| Crystal | Space group | System | Theory | Result |
|---|---|---|---|---|
| CaMg2Hf9P3 | P-3m1 | - | r2SCAN | density of states within about 0.4 eV of the Fermi level 0.604 states/eV per atom |
| TiMo2 | P63/mmc | on the lattice of TiCr2 | r2SCAN | density of states within about 0.4 eV of the Fermi level 0.658 states/eV per atom |
| Hf3Zr2VN6 | P3m1 | (0001) in-plane biaxial strain of -1% | HLE17 | density of states within about 0.4 eV of the Fermi level 0.476 states/eV per atom |
| LuFeNO | P4/mmm | spins up-up-down-down | AM05 | density of states within about 0.4 eV of the Fermi level 0.587 states/eV per atom; largest spin moment on one atom 3.325 μB; energy relative to the parallel start -22.48 meV per Fe atom |
| TaCrW | P-4m2 | - | BLYP | density of states within about 0.4 eV of the Fermi level 0.964 states/eV per atom |
| Tl2BiO5 | C2/c | under uniaxial strain of -2.25% in the [100] direction | r2SCAN | density of states within about 0.4 eV of the Fermi level 0.192 states/eV per atom; energy relative to the unstrained cell 1.132 meV/atom; uniaxial stress, positive in tension -0.905 GPa |
| MgVO3 | R-3 | spins ferromagnetic | LDA | density of states within about 0.4 eV of the Fermi level 0.542 states/eV per atom; spin polarisation near the Fermi level 82.11 %; largest spin moment on one atom 0.925 μB |
| La4SbS7 | P-4m2 | on the lattice of La4AsS7 | r2SCAN+SOC | density of states within about 0.4 eV of the Fermi level 0.195 states/eV per atom |
| MoWPt4Si6 | Pm | -3% biaxial strain in the (001) plane | rSCAN | density of states within about 0.4 eV of the Fermi level 0.208 states/eV per atom |
| Ba3Bi2C7 | I4/mmm | - | r2SCAN | density of states within about 0.4 eV of the Fermi level 0.828 states/eV per atom |
| RhIn3 | P42/mnm | external pressure of 8 GPa | r2SCAN | density of states within about 0.4 eV of the Fermi level 0.241 states/eV per atom |
| Pb3Au2Zn2P4 | P-3m1 | shear strain of +3.6% between the [11-20] and [0001] directions | WC | density of states within about 0.4 eV of the Fermi level 0.199 states/eV per atom |